Mn3Rh2Pt (P-3m1); PET-OMat-S (machine-learned potential); shear modulus (VRH average) 83.19 GPa; VRH-averaged elastic modulus E 210.9 GPa; elastic tensor component C11 269.4 GPa; elastic tensor component C12 97.65 GPa; elastic tensor component C13 86.99 GPa; elastic tensor component C33 281.5 GPa
Lu2O2Se (P-3m1), (11-20) face, 5.6 Å thick layer; HSE06; specific surface energy 1.2 J/m²
W13Ta3 (Amm2), hafnium at the tantalum position (next to 2 Ta and 6 W), 1-in-6 replacement; r2SCAN; ΔE_sub 0.5 eV
MoAgLiO4 (I-4), (100) face, 5.0 Å thick layer; r2SCAN; ionization potential 7.0 eV
ZnV2O4 (P3m1); r2SCAN; unit-cell parameter a 5.922 angstrom; length of lattice vector c 14.57 angstrom
ordered Fr4HgAs0.5P1.5 (Pm); HSE06; ρ 5.751 g cm⁻³; ⟨d_NN⟩ 3.145 angstrom; unit-cell parameter a 10.33 angstrom; lattice parameter b 6.376 angstrom; length of lattice vector c 11.04 angstrom; lattice angle β of the conventional cell 110.9 deg
Co2Ir2Ru (P-3m1); PBEsol+SOC; density of states within about 0.2 eV of the Fermi energy 0.933 states/eV per atom; highest spin moment of any atom 1.615 Bohr magnetons; magnitude of the largest atomic orbital magnetic moment 0.072 Bohr magnetons
ordered ZnS0.5Te0.5 (Cm), bismuth at the tellurium position (site 2 of 3), 1-in-9 replacement; r2SCAN+SOC (remark: doubtful: it includes the strain energy of another functional's geometry); ΔE_sub 1.9 eV
VZr6Sb2 (P-62m); LDA; density of states within about 0.4 eV of the Fermi energy 0.869 states/eV per atom
AgC2N3 (Pnma), molybdenum at the silver position, 1-in-8 replacement; SCAN+rVV10; calculated largest energy gap near the Fermi level 1.101 eV; calculated E_LUMO − E_HOMO 1.101 eV
PdNiMg2O6 (R3); TM; V/N 10 Å³/atom
Be4SeO7 (R3); LDA (remark: doubtful: it includes the strain energy of another functional's geometry); BeO2–BeSe2 mixing energy (Pa-3 endmembers as reference) 127.2 meV per atom